Calculated properties

compound, symmetry, method, remark, mean carrier speed at the Fermi energy [10⁵ m/s]
AuSnSb, F-43m, DFT (r2SCAN), -, 6.580
Pt₂InGa, P4/mmm, hybrid DFT (HSE06), doubtful, 8.656